First-principles data

crystal & symmetry & system & method & theoretical E_gap [eV] \\
\hline
Ba3MoO6 & #12 & +2.25% shear strain between [100] and [010] & HSE06 & 3.38 \\
MnRhAgSn & #216 & - & MS1 & 0.00 \\
SnGeSeTe & #160 & +3% uniaxial strain along [0001] & HSE06 & 0.26 \\
LaTeSe2O & P4/nmm & +2.25% biaxial strain in the (001) plane, other dimensions held & r2SCAN & 0.00 \\